DFT results

| formula | space group | method | remark | energy relative to the C2/c structure [meV/atom] |
|---|---|---|---|---|
| O5Ta2 | #139 | DFT-PBEsol | - | 157.6 |
| O2Sb | #225 | MACE-MPA-0 (machine-learned potential) | - | 337.0 |
| fluorite-type SiO2 | Fm-3m | PBE+D3(BJ) | doubtful: it includes the strain energy of another functional's geometry | 1107 |